Q: What does r2SCAN ΔSCF on r2SCAN+rVV10 geometries give for an O atom (in CHCuO2; bonded to C and Cu; one of 2 alike) of the adsorbed product of the step O-Cu(hfac)* + HCOOH → O-Cu(O2CH)* + Hhfac (earlier: Cu(hfac)2 binds at O-H and loses hfac as Hhfac) on SiO2(101) (α-cristobalite, single SiOH: 4.9 nm⁻²) (adsorbed at a surface density of 0.61 × 10¹⁴ per cm²) (remark: its lab check passed, but had no case like this; the product may have lower forms)?
A: The EB(O 1s) (adsorbate-free surface E_vac = 0, calibrated to one experimental line) is 537.88 eV, the O 1s core-level shift with respect to the substrate line is -0.10 eV, the initial-state contribution to the O 1s core-level shift relative to the substrate peak is 0.37 eV and the final-state (screening) contribution to the O 1s binding energy shift from the substrate line is -0.47 eV.

Task: estimate the PBEsol ΔSCF on r2SCAN+rVV10 geometries result for a surface O atom (bonded to 2 Hf, and to Hf of the adsorbate; 0.7 Å below the adsorbate-free surface's top heavy atom; one of 2 alike) beside the adsorbed product of the step O-Hf(NMe2)3* + H2O → O-Hf(NMe2)2(OH)* + HNMe2 (earlier: Hf(NMe2)4 binds at O-H and loses NMe2 as HNMe2) on OH-terminated m-HfO2(001) (7.6 bridging OH nm⁻²) (adsorbed at a surface density of 0.95 × 10¹⁴ per cm²) (remark: its lab check passed, but had no case like this; the product may have lower forms).
Answer: EB(O 1s) (adsorbate-free surface E_vac = 0, calibrated to one experimental line) 534.95 eV and O 1s core-level shift with respect to the substrate line -0.45 eV

Q: What does HSE06 ΔSCF on r2SCAN+rVV10 geometries give for an O atom (bonded to H and O, and to Zn of the surface; donating an H bond to O; one of 2 alike) of intact adsorbed H2O2 on hydroxylated (0001) slab of wurtzite ZnO (bridging OH: 5.6 nm⁻²) (adsorbed at a surface density of 0.92 × 10¹⁴ per cm²) (remark: the slab has an unscreened polarization field; the slab's own field lowers the top's lines by roughly 0.2 eV against the substrate's; at best metastable, as a reacted form is lower; a bond of the surface opens; less sure, as electrons probably drifted into a level that the hole pulls down)?
A: The EB(O 1s) (adsorbate-free surface E_vac = 0, calibrated to one experimental line) is 535.90 eV and the O 1s core-level shift with respect to the substrate line is 2.78 eV.

Q: What does PBEsol ΔSCF on r2SCAN+rVV10 geometries give for a surface O atom (bonded to 3 Al, and to Zn of the adsorbate; 2.7 Å below the adsorbate-free surface's top heavy atom; one of 2 alike) beside the adsorbed product of the step O-H* + ZnEt2 → O-ZnEt* + C2H6 on chlorinated α-Al2O3(0001), with 5.1 terminal Cl and 5.1 bridging OH per nm² (coverage 0.73 per nm²) (remark: its lab check passed, but had no case like this; the product may have lower forms)?
A: The EB(O 1s) (adsorbate-free surface E_vac = 0, calibrated to one experimental line) is 538.01 eV and the O 1s core-level shift with respect to the substrate line is -0.04 eV.